Simulation summary

Q: What does PBE give for Co3Al [P-3m1] (-1% uniaxial strain along [11-20])?
A: The density of electronic states g(E) within roughly 0.4 eV on either side of the Fermi level is 0.992 states/eV per atom, the max. atomic spin moment ms is 1.737 μB, the strain energy is 0.847 meV per atom and the σ_uniaxial (tensile > 0) is -2.376 GPa.